DFT results

PBEsol run on ordered Ga0.2Sc0.8N (space group R-3m) finished: formation energy = -1.69 eV/atom
WC run on Cd2Zn3S3Se2 (space group R3m) finished: formation energy = -0.63 eV/atom
LDA run on ZnCu3S4 (space group P4mm) (remark: doubtful: it includes the strain energy of another functional's geometry) finished: formation energy = -0.05 eV/atom
r2SCAN+D3(BJ) run on Mg2GeSiO6 (space group R3) (remark: doubtful: it includes the strain energy of another functional's geometry) finished: formation energy = -2.75 eV/atom
PBE+D3(BJ) run on 6H-SiC (space group P63mc), started as P63mc (form 2) (remark: doubtful: it includes the strain energy of another functional's geometry) finished: formation energy = -0.29 eV/atom; vs measured: formation enthalpy -65.2 kJ/mol (6H, 298 K)
revPBE run on Ta2Cr3CN4 (space group Amm2) (remark: doubtful: it includes the strain energy of another functional's geometry) finished: formation energy = -0.41 eV/atom
PBE+D3(BJ) run on NaTi3Se6 (space group P-3m1) finished: formation energy = -1.16 eV/atom
PBE run on GaIn2BP4 (space group Pm) finished: formation energy = -0.07 eV/atom
rev-vdW-DF2 run on In2AlB3P6 (space group P-6) finished: formation energy = 0.21 eV/atom
r²SCAN run on LaTaP2I2 (space group R-3m) (remark: doubtful: it includes the strain energy of another functional's geometry) finished: formation energy = -0.38 eV/atom
PBEsol run on BaSrTi2O6 (space group Amm2) finished: formation energy = -3.27 eV/atom
MACE-MPA-0 (machine-learned potential) run on CaYAlO4 (space group I4mm) finished: formation energy = -3.34 eV/atom
WC run on cubic SrRuO3 (remark: doubtful: it includes the strain energy of another functional's geometry) finished: formation energy = -1.85 eV/atom
PET-OMAD-S (machine-learned potential) run on WVC2 (space group Pmm2) finished: formation energy = -0.26 eV/atom
PBEsol run on monoclinic SrBiO3 finished: formation energy = -1.94 eV/atom
SCAN run on TiTa2NbRu4 (space group Cmmm) (remark: doubtful: it includes the strain energy of another functional's geometry) finished: formation energy = -0.46 eV/atom